Computed values

compound; symmetry; case; functional; result
Al4GaP3As2; Cm; -; PET-MAD-S 1.6 (machine-learned potential); "shear modulus (Hill average) 44.29 GPa; Young's modulus (Hill average) 110.7 GPa; Poisson's ratio (Hill average) 0.250; Vickers hardness (empirical estimate) 6.687 GPa; longitudinal speed of sound in a polycrystal 6.382 km/s; transverse speed of sound in a polycrystal 3.686 km/s"
LaHg2Cd; Fm-3m; -; LDA; "shear modulus (Hill average) 20.75 GPa; Young's modulus (Hill average) 57.07 GPa; elastic constant C11 97.81 GPa; elastic constant C12 65.34 GPa; elastic constant C44 24.46 GPa; Poisson's ratio (Hill average) 0.375"
Ca3AsBrCl2; P4/mmm; at the lattice parameters of Ca3PBrCl2; r²SCAN; "shear modulus (Hill average) 29.11 GPa; Young's modulus (Hill average) 72.10 GPa; elastic constant C11 106.8 GPa; elastic constant C12 12.99 GPa; elastic constant C13 14.81 GPa"
Cd3Hg2Se4Te; R3m; -; GGA-PBEsol; "shear modulus (Hill average) 14.39 GPa; Young's modulus (Hill average) 39.33 GPa; elastic constant C11 72.89 GPa; elastic constant C12 39.53 GPa; elastic constant C13 34.72 GPa; elastic constant C33 77.95 GPa"
KSnBi; P63mc; -; GGA-PBEsol; "shear modulus (Hill average) 12.11 GPa; Young's modulus (Hill average) 30.51 GPa; elastic constant C11 42.48 GPa; elastic constant C12 16.56 GPa; elastic constant C13 12.82 GPa; elastic constant C33 27.12 GPa"
NbMo7; P4/mmm; -; MACE-MPA-0 (machine-learned potential); "shear modulus (Hill average) 108.0 GPa; Young's modulus (Hill average) 289.7 GPa; elastic constant C11 435.1 GPa; elastic constant C12 279.9 GPa; elastic constant C13 193.9 GPa; elastic constant C33 531.4 GPa"
Sc2InTe; R-3m; -; MACE-MPA-0 (machine-learned potential); "shear modulus (Hill average) 28.43 GPa; Young's modulus (Hill average) 73.20 GPa; elastic constant C11 91.61 GPa; elastic constant C12 34.14 GPa; elastic constant C13 46.41 GPa; elastic constant C33 79.29 GPa"
Pd4Ag2AlZn; P4/mmm; -; PET-MAD-S 1.6 (machine-learned potential); "shear modulus (Hill average) 47.54 GPa; Young's modulus (Hill average) 126.3 GPa; elastic constant C11 179.5 GPa; elastic constant C12 78.23 GPa; elastic constant C13 109.2 GPa; elastic constant C33 151.7 GPa"
WNb3C2N2; P3m1; -; SevenNet-l3i5 (machine-learned potential); "shear modulus (Hill average) 144.0 GPa; Young's modulus (Hill average) 370.3 GPa; elastic constant C11 452.6 GPa; elastic constant C12 192.4 GPa; elastic constant C13 164.4 GPa; elastic constant C33 668.5 GPa"
Ta3Si5Ge; C2; -; PET-MAD-S 1.6 (machine-learned potential); "shear modulus (Hill average) 134.0 GPa; Young's modulus (Hill average) 315.6 GPa; Poisson's ratio (Hill average) 0.178; longitudinal speed of sound in a polycrystal 5.965 km/s; transverse speed of sound in a polycrystal 3.734 km/s; elastic Debye temperature 502.0 K"
BaBiLiSSe2; Cmcm; -; SevenNet-l3i5+D3(BJ) (machine-learned potential); "shear modulus (Hill average) 20.72 GPa; Young's modulus (Hill average) 54.07 GPa; Poisson's ratio (Hill average) 0.305; longitudinal speed of sound in a polycrystal 3.556 km/s; transverse speed of sound in a polycrystal 1.884 km/s; elastic Debye temperature 212.3 K"
CsRbMgI4; Cmcm; -; PET-MAD-S 1.6 (machine-learned potential); "shear modulus (Hill average) 6.59 GPa; Young's modulus (Hill average) 16.79 GPa; highest zone-centre vibration of the computed cell 211.8 cm⁻¹; energy relative to the I4mm order 0.468 meV/atom; Poisson's ratio (Hill average) 0.274; longitudinal speed of sound in a polycrystal 2.324 km/s"